DFT results

Q: What does PBEsol ΔSCF on r2SCAN+rVV10 geometries give for a surface Al atom (bonded to 3 N, and to As of the adsorbate; level with the adsorbate-free surface's top heavy atom; one of 2 alike) beside reacted AsH3 (split into AsH2 (on Al) and H (on N)) on bare AlN(10-10) (coverage 1.08 per nm²) (remark: its lab check passed, but had no case like this; its calibration, in a metal, may not carry over; other products may be lower)?
A: The E$_B$(Al 2p3/2) (adsorbate-free surface E$_{vac}$ = 0, calibrated to one experimental line) is 77.70 eV.

Task: estimate the HSE06 ΔSCF on r2SCAN+rVV10 geometries result for an Al atom (bonded to C and 2 Cl, and to 2 O of the surface) of intact adsorbed AlMeCl2 on amorphous HfO$_2$ with a surface OH density of 6.7 nm⁻² (at a coverage of 0.84/nm²) (remark: its lab check passed, but had no case like this; one small patch, and a learned potential made the glass; partly dissociated, with a bond stretched by over 18%; its calibration, in a metal, may not carry over).
Answer: E$_B$(Al 2p3/2) (adsorbate-free surface E$_{vac}$ = 0, calibrated to one experimental line) 78.55 eV